Simulation summary

According to r²SCAN+rVV10, LiSiBO4 (I-4, No. 82) (remark: without LO-TO splitting) has a top zone-centre optical mode of 1002 cm⁻¹.